AuEuSb [P6_3/mmc] by r2SCAN+rVV10 → magnetic moment at the Eu site 6.89 μ_B, magnetic moment at the Sb site -0.04 μ_B
AsAu2Fr [Cmcm] by r2SCAN+rVV10 → electron effective mass along a 0.095 m0, effective mass of electrons along the crystallographic c axis 0.54 m0, electron effective mass along b 1.1 m0
GeRh4TiZn2 [P4/mmm] by r2SCAN → imaginary part of the interband dielectric function at 0.5 eV 15, imaginary part of the interband dielectric function at 0.75 eV 20, imaginary part of the interband dielectric function at 1 eV 19, imaginary part of the interband dielectric function at 1.25 eV 21, imaginary part of the interband dielectric function at 1.5 eV 21, imaginary part of the interband dielectric function at 2 eV 21
Eu6HIn2N [Fm-3m] by r2SCAN+rVV10 → modulus of the indium nuclear quadrupole coupling e²Qq/h 83.3 MHz, frequency of the uppermost In NQR line 13.9 MHz, nitrogen electric field gradient (V_zz) 0.41 ×10²¹ V/m², electric field gradient asymmetry η at the nitrogen nucleus 0.00, modulus of the nitrogen nuclear quadrupole coupling e²Qq/h 0.205 MHz, frequency of the uppermost N NQR line 0.154 MHz
Au2Sn2Zn3 [P6_3/mmc] by HSE06 → calculated energy gap 0.0 eV
Mo2O11P2 [P2_1/m] by r2SCAN → average partial charge on molybdenum by Bader partitioning 2.93 e, average partial charge on phosphorus by Bader partitioning 3.91 e, average partial charge on oxygen by Bader partitioning -1.24 e
Lu3Tl5 [Cmcm] by r2SCAN → average partial charge on lutetium by Bader partitioning 1.52 e, average partial charge on thallium by Bader partitioning -0.91 e
F3In [Pnma] by r2SCAN shifted to the HSE06 gap → lowest photon energy with direct absorption coefficient α_dir ≥ 1 μm⁻¹ 6.79 eV, calculated onset energy in excess of the band gap E_g 0.37 eV, lowest photon energy with direct absorption coefficient α_dir ≥ 10 μm⁻¹ 7.22 eV, absorption coefficient at 589 nm from direct transitions 0.00 per μm, theoretical maximum power conversion efficiency of a 0.5 μm thick solar cell from direct absorption 0.0 %